Simulation summary

formula	symmetry	method	E_f [eV/atom]
Rb3CsSe2	P-4m2	SevenNet-l3i5 (machine-learned potential)	-1.07
Al6CuCa	P4/mmm	vdW-DF-cx	-0.19